Computed values

Calculations on Nb on Zn's site in ZnInGaO4 (space group R3m) (ordered model, charge +3, no free-carrier scattering, averaged over directions) with HSE06 (partly with r2SCAN force constants) + T-matrix and Boltzmann transport (remark: the same calculation in r2SCAN missed its lab check on dopants that give free carriers; the defect's scattering is probably a little low; the real, disordered material conducts heat much less well) yield a threshold defect concentration (10% decrease in lattice thermal conductivity κ_lat, 300 K) of 1.6e+19 per cm³ and a threshold defect concentration (50% decrease in lattice thermal conductivity κ_lat, 300 K) of 3.8e+20 per cm³. With r2SCAN+rVV10, we obtain for the band of the Si-O stretch of OH bonded to Si (mixed with the bend of OH bonded to Si; motion of the slab's own bonds; the lower in wavenumber of 2 such; 2 modes per cell) at the reacting site before the step O-MoCl4* + H2O → O-MoCl3(OH)* + HCl (earlier: MoCl5 binds at O-H and loses Cl as HCl) on α-cristobalite SiO2(101) surface with 4.9 single silanol groups per nm² (1.6 nm² supercell) (remark: such values missed their lab check in r2SCAN+rVV10) a minimum harmonic wavenumber among the band's modes of 898 cm-1 and a max. harmonic freq. in the band of 907 cm-1.